Computed values

crystal, system, method, remark, segregation energy from the same sort of site in bulk TiSi2 (negative if bound) (most stable site) [eV]
substitutional Cl (on Si) at the (113) twin interface in Strukturbericht C54 TiSi2, "solute density 1.4 per nm², axis labels chosen so that a < b < c", PBEsol, not checked against measurements, -0.75